A Zn atom (bonded to 4 O; 2.41 Å from the defect) at an O vacancy holding two H (charge 0; as two H on metals; the missing O was bonded to 1 In, 1 Ga and 1 Zn; nearest metals Ga at 1.9 Å, Zn at 2.3 Å, In at 2.5 Å, Ga at 2.8 Å and Ga at 3.1 Å) in amorphous InGaZnO4 was studied in LAK on r²SCAN geometries (remark: such values missed their lab check; a learned potential made the glass; includes a lasting rearrangement of the glass), where its ⁶⁷Zn NQCC (C_Q) equals -23.5 MHz.